[DFT-PBEsol] Ga2AlAs3 (Cc): energy of formation = -0.35 eV/atom
[DFT (r2SCAN)] AcHO₂ (P2₁/m), (100) face, 17.3 Å film: electron affinity = 1.15 eV
[HISS] SnAg₂MgS₄ (P-42m), substitutional arsenic impurity at the sulfur site (As_S), 1 in 16: calculated widest gap near the Fermi level = 1.421 eV, calculated gap between filled and empty levels = 1.421 eV, net spin moment of the cell = 1 μB, largest spin moment on one atom = 0.392 μB
[DFT (r2SCAN)] Ag₃Ti₄ (I4/mmm), (110) face, 6.1 Å film: surface energy = 1.89 J/m2
[DFT (r2SCAN)] MnW₂Ti, (110) film, about 9 Å thick, with Zr for the outermost Ti: density of states within about 0.2 eV of the Fermi level = 0.762 states/eV per atom, spin polarisation near the Fermi level = -14.06 %, largest spin moment on one atom = 2.889 μB
[HSE06+BSE] CsBrClF (P6₃mc): binding energy of the lowest direct exciton = 3.326 eV
[hybrid DFT (HSE06)] SnNi₅ (R32), substitutional zinc impurity at the nickel site (Zn_Ni) (next to 9 Ni and 3 Sn), 1 in 20 (remark: doubtful: the cells may be in different spin or electronic states, so their differences needn't come from the stated change): density of states within about 0.4 eV of the Fermi level = 0.292 states/eV per atom, spin polarisation near the Fermi level = -26.42 %, net spin moment of the cell = 11.61 μB, largest spin moment on one atom = 0.795 μB
[r²SCAN+D3(BJ)] Zn₁₀Cu₂Mg (P-1), neutral zinc vacancy (V_Zn) (14-fold site), 26-atom cell, from the pure elements (remark: doubtful: it includes the strain energy of another functional's geometry): defect formation energy = 0.63 eV